| Crystal | Space group | Case | Theory | Remark | Density of states N(E) averaged over approximately EF ± 0.2 eV [states/eV per atom] |
|---|---|---|---|---|---|
| Si2TaTi | No. 65 | (1 0 0)-oriented surface, thickness t = 7.1 Å | PW91 | doubtful | 0.718 |
| SSeTi | No. 156 | ultrathin sheet, 4 layers thick | PBE+D3(BJ) | - | 0.243 |